Computed values

r2SCAN molecular dynamics run on Mo(110), with half a layer of O in threefold hollows (2×1), one impact of a neutral 15 eV Ar atom, incident along the normal, aimed at a point 0.1 Å from the middle of the widest gap between the top atoms, on a line that passes 1.57 Å from Mo 0.1 Å below the top and 1.60 Å from Mo 0.1 Å below the top, slab at 0 K (remark: not checked against measurements; one trajectory, not a mean) finished: KE of reflected Ar = 3.43 eV, fraction of incident energy retained by the reflected Ar = 22.9 %, final polar angle of the scattered Ar atom relative to the surface normal = 5 degrees, angular deflection of the scattered argon from its initial direction = 175 degrees
r2SCAN molecular dynamics run on H-passivated Si(111) (one H per top Si) after 7.8 per nm² of H-to-F exchange, one impact of a neutral 25 eV Ar atom, incident along the normal, on a line that passes 1.72 Å from F 1.6 Å above the top and 1.72 Å from Si at the top, slab at 0 K (remark: not checked against measurements; the slab is thin for this impact; one trajectory, not a mean) finished: KE of reflected Ar = 1.41 eV, fraction of incident energy retained by the reflected Ar = 5.6 %, final polar angle of the scattered Ar atom relative to the surface normal = 22 degrees, angular deflection of the scattered argon from its initial direction = 158 degrees